First-principles data

| crystal | symmetry | method | remark | mixing enthalpy with respect to P21/m Hf2CoSn and P21/m Hf2CoSb [meV atom⁻¹] |
|---|---|---|---|---|
| Hf8Co4Sn3Sb | Cm | HSEsol | doubtful: it includes the strain energy of another functional's geometry | 0.230 |